Computed values

C_B-doped cubic BN (F-43m) at 3.12% B-site occupancy (2.7×10^21 cm^-3), periodic array of neutral dopants, at the undoped r2SCAN lattice, site symmetry 3m, no spin-orbit coupling
functional: LAK on r2SCAN geometries
remark: not checked against measurements; the valence band edge is ill-defined
calculated centroid of the majority-spin C p-derived in-gap level, measured from the valence band maximum: 3.52 eV
calculated majority-spin C p in-gap band minimum relative to the VBM: 3.27 eV
calculated top of the majority-spin C p level in the gap above the valence band edge: 3.64 eV
occupancy of the majority-spin C p level in the band gap: 100 %
C character of the majority-spin C p level in the band gap: 46 %